DFT results

Q: What does MACE-MPA-0 (machine-learned potential) give for a two-dimensional structure of SnZrS2Te2 (Pm) (1 layer) (remark: doubtful: it includes the strain energy of another functional's geometry)?
A: The formation energy is -0.72 eV/atom.

In the lab, Ag2GeS3 (Cmc21) shows a formation enthalpy of -198 kJ/mol (298 K, EMF).
Q: What does mBEEF give for Ag2GeS3 (Imm2) (remark: doubtful: it includes the strain energy of another functional's geometry)?
A: The formation energy is -0.26 eV/atom.